{"formula": "Cu2 Sc1 Y1", "sg": "Amm2, #38", "xc": "r²SCAN", "formation energy [eV atom⁻¹]": -0.21}
{"formula": "As4 Si1 Zn3", "sg": "Pmn21, #31", "xc": "r²SCAN", "electric field gradient V_zz at Si [×10²¹ V/m²]": -0.42, "asymmetry parameter η of the Si EFG tensor": 0.72}
{"formula": "C14H18BrNO3", "sg": "P-1", "xc": "r²SCAN+rVV10", "convex hull distance ΔE_hull [meV per atom]": 197, "cohesive energy of the solid [eV atom⁻¹]": 4.68, "D_calc [g/cc]": 1.55}
{"formula": "tetragonal PdO", "sg": "P42/mmc", "xc": "r²SCAN", "bulk modulus B [GPa]": 180}
{"formula": "Ge2 S1 Sc6 Se3", "sg": "C2/m, #12", "xc": "r²SCAN", "remark": "metallic, and in good metals electrons carry most of the heat", "Pugh's ratio B/G": 1.49, "longitudinal sound velocity v_L [km/s]": 5.89, "transverse elastic wave velocity v_t [km/s]": 3.50, "average elastic wave velocity v_m [km/s]": 3.88, "θ_D [K]": 424, "minimum lattice thermal conductivity κ_min [W/mK]": 0.97}
{"formula": "GaTaO4", "sg": "Pbcn", "xc": "r²SCAN", "electron effective mass for density of states calculations [m_e]": 0.87, "electron effective density of states (Nc) at room temperature [cm⁻³]": 2e+19, "spacing of the two lowest CBs [eV]": 0.54, "effective hole mass [m_e]": 2.1, "m*_DOS,h [m_e]": 3.3, "effective density of states in the valence band at room temperature [cm⁻³]": 1.5e+20}
{"formula": "Ca2Ni3IrSb4", "sg": "P-4m2", "xc": "r²SCAN", "Ni–Sb nearest-neighbor distance [angstrom]": 2.48, "Ir–Sb nearest-neighbor distance [angstrom]": 2.61, "Ca–Sb nearest-neighbor distance [angstrom]": 3.32}
{"formula": "BaHfS3 (barium hafnium sulfide)", "sg": "Pnma, #62", "xc": "r²SCAN", "formation energy [eV atom⁻¹]": -2.14}
{"formula": "Ca8 Ge1 Rh2", "sg": "Cm, #8", "xc": "r²SCAN", "resistivity–mean free path product along the worst axis [×10⁻¹⁶ Ω m²]": 47.8}
{"formula": "Br1 F4 Li1 U1", "sg": "C2/m, #12", "xc": "r²SCAN+U", "computed band gap [eV]": 1.72}
{"formula": "Mg2Au3Al", "sg": "Cmmm", "xc": "r²SCAN", "reflectivity (450 nm) [%]": 84, "reflectivity (550 nm) [%]": 84, "reflectivity (633 nm) [%]": 81, "reflectivity (650 nm) [%]": 80}
{"formula": "In2 Sr1", "sg": "P63/mmc, #194", "xc": "r²SCAN", "σ_abs/V for a small spherical nanoparticle in water at λ = 400–700 nm [μm²/μm³]": 12, "σ_abs/V for a small spherical nanoparticle in water at λ = 700–1350 nm [μm²/μm³]": 1.7}